Calculated properties

Task: estimate the ωB97X-D3(BJ) result for gaseous YCl3(AsH3)⁻ (doublet, anion of: (arsine)trichloroyttrium).
Answer: Hirshfeld spin population on the arsine ligand 0.26

Q: What does ωB97X-D3(BJ) give for gaseous ScCl3(AsH3)⁻ (doublet, anion of: (arsine)trichloroscandium)?
A: The Hirshfeld spin population on the arsine ligand is 0.11.